Within r2SCAN+rVV10, Sr2FeNbO6 in C2/m (+2.4% uniaxial strain along [010], other dimensions held) (remark: not the ground state) is found to have a magnetic moment per atom of 0.50 Bohr magnetons per atom.

SrNiSb2O6 in R3, No. 146 (on the lattice of SrPdSb2O6) was studied in DFT-HSE06, where its magnetic moment per atom equals 0.20 Bohr magnetons per atom.